| formula | functional | alloy formation energy referenced to the Fm3̄m phases of palladium and cobalt [meV/atom] |
|---|---|---|
| L10 CoPd | SevenNet-0 (machine-learned potential) | 76.16 |